Simulation summary

Calculations on a neutral Ag vacancy in AgBGeO4 [I-4] (28-atom cell, from the pure elements) with DFT (PBEsol) yield a defect formation energy of 0.4 eV. With PET-MAD-S 1.6 (machine-learned potential), we obtain for a neutral Mg vacancy defect in GaMgPd2 [P6_3/mmc] (32 atoms per supercell, pure elements as reference) a defect formation energy of 2.6 eV. Calculations on a neutral Zn vacancy defect (next to 4 Ag, 3 Al and 5 Zn) in Ag2Al2Zn3 [C2/m] (28 atoms per supercell, pure elements as reference) with hybrid DFT (HSE06) (remark: doubtful: it includes the strain energy of another functional's geometry) yield a defect formation energy of 0.4 eV. With vdW-DF2, we obtain for a neutral interstitial C atom in CuPt5 [P4/mmm] (24-atom supercell, Pt-rich conditions) (remark: doubtful: it includes the strain energy of another functional's geometry) a defect formation energy of 3.4 eV. Calculations on a neutral Au vacancy defect (site 1 of 4) in Ag5Au4InSn2 [P3m1] (48 atoms per supercell, pure elements as reference) with DFT (PBEsol) yield a defect formation energy of 0.8 eV. With DFT-LDA, we obtain for a neutral Zr-on-Sc antisite in ScZn2Zr [Fm-3m] (32 atoms per supercell, pure elements as reference) (remark: doubtful: it includes the strain energy of another functional's geometry) a defect formation energy of 0.1 eV. With hybrid DFT (HSE06), we obtain for a neutral Al vacancy defect (next to 2 Rh and 6 Ru) in Al3RhRu2 [P-3m1] (36 atoms per supercell, pure elements as reference) (remark: doubtful: it includes the strain energy of another functional's geometry) a defect formation energy of 5.7 eV. With r2SCAN+SOC, we obtain for a neutral B interstitial in Zr [Fm-3m] (27-atom cell, from the pure elements) (remark: doubtful: it includes the strain energy of another functional's geometry) a defect formation energy of -0.8 eV. With DFT-LDA, we obtain for a neutral Al-on-In antisite (site 2 of 6) in AlIn3NP3 [Cm] (48 atoms per supercell, pure elements as reference) (remark: doubtful: it includes the strain energy of another functional's geometry) a defect formation energy of -0.9 eV. Calculations on a neutral Sc-on-Ga antisite in Ga3Sb3Sc10 [P-62m] (32 atoms per supercell, pure elements as reference) with DFT (PBEsol) yield a defect formation energy of 2.7 eV. Calculations on a neutral Sc vacancy defect (site 2 of 4) in AlN6Sc4Y [Pm] (24 atoms per supercell, pure elements as reference) with DFT (PBEsol) (remark: doubtful: it relaxed to a cell whose proportions differ from the given one's by over 8%) yield a defect formation energy of 9.4 eV. Calculations on a neutral Se self-interstitial in Cr4GeSe8 [F-43m] (26 atoms per supercell, pure elements as reference) with DFT (PBEsol) yield a defect formation energy of 1.4 eV.